Calculated properties

Q: What does binary-encounter-Bethe (BEB) theory on G0W0 levels//ωB97X-D3(BJ) give for gaseous SbH2(NEt2) (name: (diethylamido)dihydridoantimony) (remark: not checked against measurements)?
A: The electron energy at the ionization cross section maximum is 68 eV.

Task: estimate the binary-encounter-Bethe (BEB) theory on G0W0 levels//ωB97X-D3(BJ) result for gaseous InCl3(py) (name: trichloro(pyridine)indium) (remark: not checked against measurements).
Answer: electron energy at the ionization cross section maximum 74 eV